With r²SCAN on HSE06 geometries, we obtain for B-site Mn (Mn_B) in c-BN (charge +2, spin 1, about Td symmetry, nucleus: B with 4 N at 1.55 to 1.57 Å, 4.44 Å from the atom with the most spin, mean of 12 alike) a ¹¹B quadrupolar coupling constant CQ of -0.23 MHz and an atomic spin population (Voronoi partitioning) of 0.000 electrons.